Computed values

vdW-DF-cx run on β-Nb2N (space group P-31m), +2.4% biaxial strain in the (0001) plane finished: density of states within about 0.2 eV of the Fermi level = 0.418 states/eV per atom
DFT (PBE) run on hexagonal KZn4PO3 (space group P-6m2, No. 187) finished: mean electron effective mass = 0.06 electron masses